MgZnO2 (Pmc21) with H on 1.56% of the O sites (6.6×10²⁰ cm⁻³), ordered alloy, periodic array of neutral dopants, site beside 2 Mg and 2 Zn, at the undoped r2SCAN lattice, site symmetry m; r2SCAN (remark: not checked against measurements; another form is close in energy, and other methods may prefer it); change in Fermi level penetration into the conduction band caused by the spin–orbit interaction (undoped host, rigid-band model, matched electron concentration) 0.000 eV
amorphous HfO2 with 6.7 OH/nm², band of the O-H stretch of hydrogen-bonded OH bonded to two Hf (one mode per cell) at the reacting site before the step O-HfCl3* + H2O → O-HfCl2(OH)* + HCl (earlier: HfCl4 binds at O-H and loses Cl as HCl), 1.2 nm² supercell; r2SCAN+rVV10 (remark: one small patch, and a learned potential made the glass); mean bond distance of the stretching bonds 1.028 Å; longitudinal Cartesian force constant between the bonded atoms 22.9 eV/Å²; H···O H-bond distance 1.45 Å
SiC (space group F-43m), interstitial He at the C core of the Lomer edge dislocation, Burgers vector 1/2⟨110⟩, line along ⟨110⟩, glide plane (001), core structure: 5/7 ring, one defect per 12.3 Å of line; HSE06 on r2SCAN geometries (remark: the same calculation in r2SCAN missed its lab check in Si; the crystal between the cell's cores is strongly sheared); binding energy to the dislocation in charge state 0 (positive = attractive) 1.43 eV
niobium nitride (space group Fm-3m), under (001)[100] shear, all other stress components relaxed; r2SCAN (remark: in r2SCAN the structure is unstable, or nearly so, even before it's strained); strain normal to the shear plane at 11.4% shear strain 0.1 %; strain normal to the shear plane at 11.8% shear strain 0.1 %; strain normal to the shear plane at 12.2% shear strain 0.1 %; strain normal to the shear plane at 14% shear strain 0.1 %
amorphous SiO2 with 4.1 OH/nm², band of the O-H stretch of weakly hydrogen-bonded OH bonded to Si (one mode per cell) at the reacting site before the step O-H* + O-Ru(C5H5)* → (O)2Ru* + CpH (earlier: RuCp2 binds at O-H and loses Cp as CpH), 1.5 nm² supercell; PBEsol (remark: one small patch, and a learned potential made the glass); mean bond distance of the stretching bonds 0.978 Å
zinc-blende SiGe, Fe_Si, an ordered alloy, charge -2, spin 2, about Td symmetry, nucleus: Fe with 4 Ge at 2.43 Å, part of the defect and with the most spin; DD-PBE0 on HSE06 geometries; ∫(ρ↑ − ρ↓) dV over the atom's Voronoi cell 3.637 electrons
Me-amd adsorbed on Si-terminated NiSi2(111) precovered with 5.2 Cl per nm², 1.15 nm² cell, Me-amd: N,N'-dimethylacetamidinate; rev-vdW-DF2 (remark: this method missed its lab check on clean surfaces); E_form (ref. CH4(g), NH3(g), H2(g)) 2.60 eV; change in adsorbate binding energy from the clean surface (positive = weakened, negative = strengthened) -0.45 eV
clean (111) surface of rhodium, surface Rh atom (bonded to H and 9 Rh, and to C of the adsorbate; 0.1 Å above the adsorbate-free surface's top heavy atom) beside the adsorbed product of the step NMe2* → MeN=CH2* + H* (earlier: NMe2 is adsorbed alone), adsorbate coverage of 1.01 per nm²; RPBE ΔSCF on r2SCAN+rVV10 geometries (remark: its lab check passed, but had no case like this; the product may have lower forms); E_B(Rh 3d5/2) (E_F = 0, calibrated to one experimental line) 307.19 eV; Rh 3d5/2 BE shift from the substrate signal -0.03 eV